Calculated properties

* Rb<sub>2</sub>P<sub>5</sub>N (Fmmm, #69): HSE06 hybrid DFT (remark: doubtful: it includes the strain energy of another functional's geometry) enthalpy of mixing ΔH<sub>mix</sub> from the I4/mcm end members RbN<sub>3</sub> and RbP<sub>3</sub> 17.95 meV per atom